Calculated properties

crystal & space group & system & method & remark & result \\
\hline
Zr$_2$Ga & I4/mcm & - & TM & - & density of states within about 0.4 eV of the Fermi level 1.076 states/eV per atom \\
Sr$_2$PdO$_3$ (001) surface & Immm & 12.7 Å thin film & PET-OMAD-S (machine-learned potential) & - & surface energy 0.65 J/m² \\
Rb$_6$Tl$_3$AsP$_2$ & C2 & - & GGA-PBEsol & - & hole mass (harmonic mean over directions) 0.538 m_e; shear modulus (Hill average) 7.14 GPa; Young's modulus (Hill average) 18.67 GPa; highest zone-centre vibration of the computed cell 235.8 cm⁻¹; energy of mixing from Rb2TlAs and Rb2TlP in the Amm2 structure 0.225 meV/atom; Poisson's ratio (Hill average) 0.308 \\
Ca2AlF8 & - & (100) film, about 13 Å thick (on the ordered crystal's own axes), with Sr for the outermost Ca & HSE & - & work function 7.97 eV \\
Pt$_3$Te$_2$ (10$\bar{1}$0) surface & R32 & 7.8 Å thin film & DFT-LDA & - & density of states within about 0.2 eV of the Fermi level 0.438 states/eV per atom \\
SrScAs & I4/mmm & - & GGA-PBEsol & - & density of states within about 0.4 eV of the Fermi level 1.085 states/eV per atom \\
Al$_2$SbBi (110) surface & I$\bar{4}$2d & 17.7 Å thin film & r2SCAN+rVV10 & - & surface energy 0.68 J/m² \\
Ba2HfTe4 & P21/m & V substituting for Hf, 1 in 4 & r²SCAN & - & substitution energy 1.76 eV \\
Pd$_4$Cu$_3$In$_2$ (010) surface & C2/m & 8.1 Å thin film & r²SCAN & - & density of states within about 0.2 eV of the Fermi level 0.401 states/eV per atom \\
AsO$_2$ & Pnma & nanosheet, 2L & r2SCAN+D3(BJ) & - & electron affinity 4.94 eV \\
WVS3Te & P3m1 & As substituting for S (site 5 of 6), 1 in 18 & rMS-RPBEl & doubtful: it includes the strain energy of another functional's geometry & substitution energy 1.16 eV \\
UAsS (100) surface & P4/nmm & 9.5 Å thin film & SevenNet-0 (machine-learned potential) & - & surface energy 0.92 J/m² \\
SrPtGe & P213 & - & r²SCAN & - & energy of formation -1.00 eV per atom \\
InAl$_7$PAs$_7$ & Cm & - & r²SCAN & - & lattice constant a 13.96 Å; lattice constant b 8.062 Å; lattice constant c 6.990 Å \\
K3WO3F3 & R3 & Ba substituting for K (site 2 of 3), 1 in 12 & r²SCAN & - & net spin moment of the cell 1 μB; largest spin moment on one atom 0.139 μB \\
V$_8$N (100) surface & P4$_2$/mnm & 8.6 Å thin film & r2SCAN+rVV10 & - & surface energy 3.20 J/m² \\
CaLa$_2$CSn & P4/mmm & neutral interstitial nitrogen atom, vs. pure elements, 30 atoms/cell & PET-OMAD-S (machine-learned potential) & - & defect formation energy -1.04 eV \\
Hf$_4$Ni$_7$PdSn$_4$ & P$\bar{4}$3m & - & GGA-PBEsol & - & energy of formation -0.55 eV per atom \\
AgCu$_5$ & P4/mmm & - & optPBE-vdW & - & density of states within about 0.4 eV of the Fermi level 0.308 states/eV per atom \\
Ca$_4$IrCu (001) surface & C2/c & 10.6 Å thin film & r2SCAN+D3(BJ)-ATM+SOC & doubtful: it includes the strain energy of another functional's geometry & surface energy 0.87 J/m² \\
YGaF$_6$ (001) surface & Fm$\bar{3}$m & 12.2 Å thin film & r2SCAN+D3(BJ)-ATM & - & surface energy 0.78 J/m² \\
La$_4$YGa$_5$ (101) surface & P4/mmm & 7.2 Å thin film & r²SCAN & - & surface energy 1.09 J/m² \\
V2Al3 & P4132 & (001) surface, 11.6 Å film & HSE & - & computed band gap 0.00 eV \\
Ta$_4$Pt$_2$CoNiCu$_4$Al$_4$ & I$\bar{4}$2m & - & GGA-PBEsol & - & density of states within about 0.4 eV of the Fermi level 0.426 states/eV per atom; energy of mixing from Ta2PtNiCu2Al2 and Ta2PtCoCu2Al2 in the P-4m2 structure -0.314 meV/atom \\